Calculations on gaseous IrCp(SMe2) (name: (cyclopentadienyl)(dimethyl sulfide)iridium) with ωB97M-V without VV10//ωB97X-D3(BJ) (remark: not checked against measurements; a ground state's spin is unsure) yield a static electronic polarizability (α_xx + α_yy + α_zz)/3 of 22.5 Å³.

With ωB97M-V without VV10//ωB97X-D3(BJ), we obtain for gaseous Fe(CO)3(N2) (name: tricarbonyl(dinitrogen)iron) (remark: not checked against measurements) a static electronic polarizability (α_xx + α_yy + α_zz)/3 of 14.5 Å³.

Calculations on gaseous InBr3 (name: indium tribromide) with ωB97M-V without VV10//ωB97X-D3(BJ) (remark: not checked against measurements) yield a static electronic polarizability (α_xx + α_yy + α_zz)/3 of 15.2 Å³.

Calculations on gaseous CoOF (name: fluorooxocobalt) with ωB97M-V without VV10//ωB97X-D3(BJ) (remark: not checked against measurements) yield a static electronic polarizability (α_xx + α_yy + α_zz)/3 of 4.48 Å³.

Calculations on gaseous AlH3(PH3) (name: trihydrido(phosphine)aluminium) with ωB97M-V without VV10//ωB97X-D3(BJ) (remark: not checked against measurements) yield a static electronic polarizability (α_xx + α_yy + α_zz)/3 of 9.41 Å³.

With ωB97M-V without VV10//ωB97X-D3(BJ), we obtain for gaseous SiMe3(OCH2CF3) (name: trimethyl(2,2,2-trifluoroethoxy)silane) (remark: not checked against measurements) a static electronic polarizability (α_xx + α_yy + α_zz)/3 of 13.9 Å³.

With ωB97M-V without VV10//ωB97X-D3(BJ), we obtain for gaseous ZrCpMe (name: (cyclopentadienyl)(methyl)zirconium) (remark: not checked against measurements) a static electronic polarizability (α_xx + α_yy + α_zz)/3 of 19.9 Å³.

Calculations on gaseous Sn(SiH3) (name: (silyl)tin) with ωB97M-V without VV10//ωB97X-D3(BJ) (remark: not checked against measurements) yield a static electronic polarizability (α_xx + α_yy + α_zz)/3 of 12.7 Å³.

Calculations on gaseous MoO2(NH2) (name: amidodioxomolybdenum) with ωB97M-V without VV10//ωB97X-D3(BJ) (remark: not checked against measurements) yield a static electronic polarizability (α_xx + α_yy + α_zz)/3 of 8.15 Å³.

With ωB97M-V without VV10//ωB97X-D3(BJ), we obtain for gaseous Rh(CO)4 (name: tetracarbonylrhodium) (remark: not checked against measurements) a static electronic polarizability (α_xx + α_yy + α_zz)/3 of 15.0 Å³.

Calculations on gaseous SiOBr (name: bromooxosilicon) with ωB97M-V without VV10//ωB97X-D3(BJ) (remark: not checked against measurements) yield a static electronic polarizability (α_xx + α_yy + α_zz)/3 of 7.90 Å³.

With ωB97M-V without VV10//ωB97X-D3(BJ), we obtain for gaseous ZnCl(NH2) (name: amidochlorozinc) (remark: not checked against measurements) a static electronic polarizability (α_xx + α_yy + α_zz)/3 of 7.08 Å³.